Q: What does Boltzmann equation in the hybrid HSE06 give for BeCaO2 (space group P212121, #19) (temperature: 300)?
A: The mean lattice thermal conductivity in HSE06 at 300 K is 4.8 W/(m K), the lattice thermal conductivity in its worst direction at 300 K by the Boltzmann equation in HSE06 is 4.53 W/(m K), the ratio of the best direction's lattice thermal conductivity to the worst's at 300 K by the Boltzmann equation in HSE06 is 1.14, the mean width of the phonons, as a share of their frequency, at 300 K by the Boltzmann equation in HSE06 is 2.60 % and the share of the lattice thermal conductivity that is tunnelling between modes at 300 K by the Boltzmann equation in HSE06 is 14.00 %.

Task: estimate the Boltzmann equation in the hybrid HSE06 result for Fe2MgCu3O8 (space group C2/m, #12) (temperature: 300) (remark: without scattering by spins).
Answer: mean lattice thermal conductivity in HSE06 at 300 K 24.57 W/(m K), lattice thermal conductivity in its worst direction at 300 K by the Boltzmann equation in HSE06 21.36 W/(m K) and ratio of the best direction's lattice thermal conductivity to the worst's at 300 K by the Boltzmann equation in HSE06 1.28

Task: estimate the Boltzmann equation in the hybrid HSE06 result for Sc2GeTe4 (space group C2/m, #12) (temperature: 300).
Answer: mean lattice thermal conductivity in HSE06 at 300 K 1.08 W/(m K), lattice thermal conductivity in its worst direction at 300 K by the Boltzmann equation in HSE06 0.77 W/(m K), ratio of the best direction's lattice thermal conductivity to the worst's at 300 K by the Boltzmann equation in HSE06 1.88, mean width of the phonons, as a share of their frequency, at 300 K by the Boltzmann equation in HSE06 6.17 % and share of the lattice thermal conductivity that is tunnelling between modes at 300 K by the Boltzmann equation in HSE06 18.71 %

In experiments on CdSe (hexagonal, P63mc), the thermal conductivity is 0.09 W/(cm K).
Task: estimate the Boltzmann equation in the hybrid HSE06 result for zinc-blende CdSe (temperature: 300).
Answer: mean lattice thermal conductivity in HSE06 at 300 K 10.19 W/(m K), lattice thermal conductivity in its worst direction at 300 K by the Boltzmann equation in HSE06 10.19 W/(m K), ratio of the best direction's lattice thermal conductivity to the worst's at 300 K by the Boltzmann equation in HSE06 1.00, mean width of the phonons, as a share of their frequency, at 300 K by the Boltzmann equation in HSE06 2.90 % and share of the lattice thermal conductivity that is tunnelling between modes at 300 K by the Boltzmann equation in HSE06 1.00 %

Q: What does Boltzmann equation in the hybrid HSE06 give for Cu2MgP2O8 (space group P-1, #2) (temperature: 300) (remark: without scattering by spins)?
A: The mean lattice thermal conductivity in HSE06 at 300 K is 2.74 W/(m K), the lattice thermal conductivity in its worst direction at 300 K by the Boltzmann equation in HSE06 is 1.73 W/(m K) and the ratio of the best direction's lattice thermal conductivity to the worst's at 300 K by the Boltzmann equation in HSE06 is 2.32.

Task: estimate the Boltzmann equation in the hybrid HSE06 result for ZrSi2O6 (space group C2/c, #15) (temperature: 300).
Answer: mean lattice thermal conductivity in HSE06 at 300 K 3.33 W/(m K), lattice thermal conductivity in its worst direction at 300 K by the Boltzmann equation in HSE06 3.16 W/(m K), ratio of the best direction's lattice thermal conductivity to the worst's at 300 K by the Boltzmann equation in HSE06 1.10, mean width of the phonons, as a share of their frequency, in HSE06 at 300 K 2.3 % and share of the lattice thermal conductivity that is tunnelling between modes at 300 K by the Boltzmann equation in HSE06 15.36 %

Q: What does Boltzmann equation in the hybrid HSE06 give for MgAg2SiSe3S (space group Pc, #7) (temperature: 300)?
A: The mean lattice thermal conductivity in HSE06 at 300 K is 0.641 W/(m K), the lattice thermal conductivity in its worst direction at 300 K by the Boltzmann equation in HSE06 is 0.58 W/(m K), the ratio of the best direction's lattice thermal conductivity to the worst's at 300 K by the Boltzmann equation in HSE06 is 1.27, the mean width of the phonons, as a share of their frequency, at 300 K by the Boltzmann equation in HSE06 is 5.68 % and the share of the lattice thermal conductivity that is tunnelling between modes at 300 K by the Boltzmann equation in HSE06 is 21.49 %.

In experiments on B2O3 (amorphous), the thermal conductivity is 0.58 W/(m K) (300 K).
Task: estimate the Boltzmann equation in the hybrid HSE06 result for beta-B2O3 (space group Cmc21, #36) (temperature: 300).
Answer: mean lattice thermal conductivity in HSE06 at 300 K 120.44 W/(m K), lattice thermal conductivity in its worst direction at 300 K by the Boltzmann equation in HSE06 108.84 W/(m K), ratio of the best direction's lattice thermal conductivity to the worst's at 300 K by the Boltzmann equation in HSE06 1.17, mean width of the phonons, as a share of their frequency, at 300 K by the Boltzmann equation in HSE06 0.32 % and share of the lattice thermal conductivity that is tunnelling between modes at 300 K by the Boltzmann equation in HSE06 0.29 %

Task: estimate the Boltzmann equation in the hybrid HSE06 result for TiMg4N4 (space group Cmcm, #63) (temperature: 300).
Answer: mean lattice thermal conductivity in HSE06 at 300 K 13.6 W/(m K), lattice thermal conductivity in its worst direction at 300 K by the Boltzmann equation in HSE06 11.88 W/(m K), ratio of the best direction's lattice thermal conductivity to the worst's at 300 K by the Boltzmann equation in HSE06 1.25, mean width of the phonons, as a share of their frequency, at 300 K by the Boltzmann equation in HSE06 1.64 % and share of the lattice thermal conductivity that is tunnelling between modes at 300 K by the Boltzmann equation in HSE06 4.64 %

Task: estimate the Boltzmann equation in the hybrid HSE06 result for InScS3 (space group Fddd, #70) (temperature: 300).
Answer: mean lattice thermal conductivity in HSE06 at 300 K 1.25 W/(m K), lattice thermal conductivity in its worst direction at 300 K by the Boltzmann equation in HSE06 1.01 W/(m K), ratio of the best direction's lattice thermal conductivity to the worst's at 300 K by the Boltzmann equation in HSE06 1.46, mean width of the phonons, as a share of their frequency, at 300 K by the Boltzmann equation in HSE06 5.56 % and share of the lattice thermal conductivity that is tunnelling between modes at 300 K by the Boltzmann equation in HSE06 28.92 %

Task: estimate the Boltzmann equation in the hybrid HSE06 result for In2CdCu2Se5 (space group C2221, #20) (temperature: 300).
Answer: mean lattice thermal conductivity in HSE06 at 300 K 5.1 W/(m K), lattice thermal conductivity in its worst direction at 300 K by the Boltzmann equation in HSE06 4.67 W/(m K), ratio of the best direction's lattice thermal conductivity to the worst's at 300 K by the Boltzmann equation in HSE06 1.17, mean width of the phonons, as a share of their frequency, at 300 K by the Boltzmann equation in HSE06 3.33 % and share of the lattice thermal conductivity that is tunnelling between modes at 300 K by the Boltzmann equation in HSE06 4.08 %

Q: What does Boltzmann equation in the hybrid HSE06 give for MoBiO4 (space group P-1, #2) (temperature: 300) (remark: without scattering by spins)?
A: The mean lattice thermal conductivity in HSE06 at 300 K is 2.04 W/(m K), the lattice thermal conductivity in its worst direction at 300 K by the Boltzmann equation in HSE06 is 1.52 W/(m K) and the ratio of the best direction's lattice thermal conductivity to the worst's at 300 K by the Boltzmann equation in HSE06 is 1.56.